osmium (P6₃/mmc), vacancy-mediated migration of silicon, on Os's site, paired with a vacancy of Os
functional: PBEsol on r2SCAN geometries
remark: not checked against measurements
migration barrier within the (001) plane: 2.66 eV
upper limit on the migration energy for diffusion in all three dimensions: 2.71 eV
highest saddle-point energy for solute jumps, relative to the most stable solute–vacancy pair: 0.46 eV
Eb(solute–vacancy), with Eb > 0 for attraction: 0.52 eV

the Si vacancy on Hf/Si-terminated FeB-type HfSi(001), ideal cut, lowest-energy termination
functional: r2SCAN
remark: this method missed its lab check on pure metals' adatoms; uses lower magnetic states in which it wasn't relaxed; this ideal face wouldn't be stable in equilibrium
migration energy along [010]: 2.34 eV
activation energy Q for [010] diffusion, formation plus migration, at exact stoichiometry and 300 °C: 3.95 eV
migration energy perpendicular to [010]: 2.95 eV
diffusion activation energy Q = E_f + Em across [010], stoichiometric crystal at 300 °C: 4.57 eV